Computed values

HSE run on CF2NY3 (R3m, No. 160) finished: energy of formation = -2.32 eV per atom
r²SCAN+rVV10 run on thallium zirconium sulfide Tl2ZrS3 (P2_1/m, No. 11) finished: density = 6.53 g/cm³, energy above competing phases = -19 meV/atom, cohesive energy = 4.50 eV/atom
r²SCAN run on lanthanum zirconium nitride La3Zr2N6 (I4/mmm, No. 139) finished: density = 6.34 g/cm³, energy above competing phases = 93 meV/atom, cohesive energy = 6.26 eV/atom, states at Fermi level = 0.26 per eV per atom
PET-MAD corrected by r²SCAN+rVV10, by classical dynamics run on cesium copper hafnium bromide CsCuHfBr6 (P1, No. 1), element: Cu, temperature: 600, vacancies: 0 (remark: an upper limit) finished: log tracer diffusion coefficient of Cu (or its upper limit) at 600 K in the perfect crystal = -5.69 log₁₀ of cm²/s, log10 of Cu's ionic conductivity (or its upper limit) at 600 K in the perfect crystal, in dynamics under a potential corrected by DFT = -1.53 S/cm
HSE run on NO2Tl (Amm2, No. 38) finished: calculated band gap = 2.17 eV
r²SCAN run on calcium rhodium germanide CaRhGe (P4/nmm, No. 129) finished: density = 5.91 g/cm³, energy above competing phases = 13 meV/atom, cohesive energy = 4.62 eV/atom, states at Fermi level = 0.48 per eV per atom
Our DFT code (PBE, five facets) run on ScAl (B2) for Al richness = 0.6 finished: share of {100} facets = 13.4 %, mean work function = 3.59 eV, spread of the work function = 318 meV, mean surface stress = 1.11 N/m
r²SCAN+U run on sodium manganese oxide NaMn2O4 (P2/m, No. 10) finished: energy of formation = -1.97 eV per atom
VASP (HSE06 single points, Freysoldt) run on fourfold-coordinated vacancy adjacent to Al in Y2O3 at Δμ(O) = −4 eV finished: relaxation energy of the first electron = 0.951 eV, optical depth of the first electron = 2.95 eV
r²SCAN run on Hf(10-11) (P6/mmm, No. 191) finished: work function = 3.95 eV [experimental value: Hf (P63/mmc): work function 3.65 eV]
r²SCAN+rVV10 run on NaSi2H (P3m1) finished: volume = 17.1 Å³ per atom
RPBE adsorption energies and vibrations in a desorption rate by detailed balance run on Au3Pd/Re/Pt(111), 200 °C finished: desorption temperature = 229 K